Calculated properties

PET-OMat-S (machine-learned potential) gives orthorhombic AgSbS$_{2}$ (silver antimony disulfide) (Pnma) a heat of formation of -0.2 eV/atom. As measured, AgSbS2 (phase not stated) has a formation enthalpy of -103 kJ/mol (298 K, EMF). r2SCAN meta-GGA predicts that Cu substituting for Ni (11-fold site) in Ni6HfGe4 (P-6m2) (1 in 18) has a unit-cell parameter a of 6.742 Å, a c of 3.630 Å, a mean distance between the dopant and its 11 nearest neighbours of 2.601 Å and a ΔV/V (per-atom volumes) of 0.529 %. HISS gives the (100) surface of HfVGa (P4/nmm) (7.4 Å film) (remark: doubtful: it includes the strain energy of another functional's geometry) a γ$_{surf}$ of 2.5 J/m2. r2SCAN+D3(BJ) predicts that Be6SeS5 (P31m) has an electron effective mass of 0.51 mₑ. HSE06 hybrid DFT gives V$_{Sr}$[0] in hexagonal In$_{2}$SrN$_{2}$ (P6$_{3}$/mmc) (40-atom simulation cell) (remark: doubtful: the moment doesn't fit the electron count, so bands are partly filled on this k-mesh) a calculated maximum gap around the Fermi energy of 0.564 eV, a calculated highest occupied to lowest unoccupied eigenvalue gap of 0.000 eV, a total magnetic moment per cell of 1.5 Bohr magnetons and a largest on-site spin moment of 0.098 Bohr magnetons. r2SCAN+D3(BJ) predicts that a sheet of monoclinic Pt$_{2}$Se$_{3}$Te (P2$_{1}$/m) (2-layer-thick film) has a mean distance to the closest neighbouring atom of 2.536 Å, a thickness excluding van der Waals radii of 19.12 Å and a mean interlayer distance of 10.73 Å. r2SCAN meta-GGA gives ZrVAg (P4/nmm) a V/N of 18 Å³/atom. HSE06 hybrid DFT gives the (100) face of monoclinic Pb$_{4}$Se$_{3}$Te (P2$_{1}$/m) (10.1 Å thick) a mean distance to the closest neighbouring atom of 2.897 Å, a film thickness (nucleus to nucleus) of 8.687 Å and a shortest interatomic distance of 2.842 Å.